Calculated properties

* intermediate of the gas-phase ligand exchange PtH(CH3)(cod) + SiH4 → PtH2(cod) + SiH3CH3, singlet, whose only reacting bonds are the old Pt-C and the new Pt-H; cod: 1,5-cyclooctadiene: ωB97X-D3(BJ) r_Pt–C (bond cleaved in the reaction) 2.16 Å, Mayer bond order for the platinum–carbon bond that undergoes cleavage in the reaction 0.78, r_Si–H (bond cleaved in the reaction) 2.61 Å, Mayer bond order for the silicon–hydrogen bond that undergoes cleavage in the reaction 0.08, d(Pt–H) for the bond formed by the reaction 1.62 Å, Pt-H MBO (bond formed on reaction) 0.73
* intermediate of the gas-phase protolysis Pt(CH3)2(cod) + PH3 → Pt(CH3)(PH2)(cod) + CH4, singlet, whose only reacting bonds are the old Pt-C and the new Pt-P; cod: 1,5-cyclooctadiene: ωB97X-D3(BJ) r_Pt–C (bond cleaved in the reaction) 2.15 Å, Mayer bond order for the platinum–carbon bond that undergoes cleavage in the reaction 0.81, r_H–P (bond cleaved in the reaction) 2.66 Å, Mayer bond order for the hydrogen–phosphorus bond that undergoes cleavage in the reaction 0.05, d(Pt–P) for the bond formed by the reaction 2.43 Å, Pt-P MBO (bond formed on reaction) 0.82
* the gas-phase protolysis Pt(CH3)2Cp(OH) + H2O → Pt(CH3)Cp(OH)2 + CH4: ωB97X-D3(BJ) bond length r(Pt–C) (reactant 1, reacting bond) 2.04 Å, Pt-C Mayer BO (reacting bond, reactant 1) 0.93, Hirshfeld charge of Pt in the first reactant 0.53 e, length of the reacting H–O bond in the second reactant 0.96 Å, MBO(H–O) for the reacting bond in the second reactant 1.00
* transition state of the gas-phase protolysis Pt(MeCp)(CH3)3 + CH3C(O)OH → Pt(CH3C(O)O)(MeCp)(CH3)2 + CH4, reaction path with 2S+1 = 1: ωB97X-D3(BJ) breaking Pt–C bond length 2.30 Å, breaking-bond Pt-C MBO 0.48, breaking H–O bond length 1.27 Å, breaking-bond H-O MBO 0.42, interatomic distance R(Pt-O) of the incipient bond 2.17 Å, Mayer bond order between the bond-forming Pt and O atoms 0.36
* product complex of the gas-phase protolysis Pt(CH3)3Cp + CH3C(O)OH → Pt(CH3C(O)O)(CH3)2Cp + CH4, singlet spin state: ωB97X-D3(BJ) r_Pt–C (bond cleaved in the reaction) 4.01 Å, Mayer bond order for the platinum–carbon bond that undergoes cleavage in the reaction 0.03, r_H–O (bond cleaved in the reaction) 2.46 Å, Mayer bond order for the hydrogen–oxygen bond that undergoes cleavage in the reaction 0.00, d(Pt–O) for the bond formed by the reaction 2.03 Å, Pt-O MBO (bond formed on reaction) 0.63
* the reactant complex of the gas-phase protolysis Pt(MeCp)(CH3)Cl2 + HCl → Pt(MeCp)Cl3 + CH4, singlet: ωB97X-D3(BJ) r_Pt–C (bond cleaved in the reaction) 2.06 Å, Mayer bond order for the platinum–carbon bond that undergoes cleavage in the reaction 0.92, r_H–Cl (bond cleaved in the reaction) 1.31 Å, Mayer bond order for the hydrogen–chlorine bond that undergoes cleavage in the reaction 0.88, d(Pt–Cl) for the bond formed by the reaction 4.04 Å, Pt-Cl MBO (bond formed on reaction) 0.04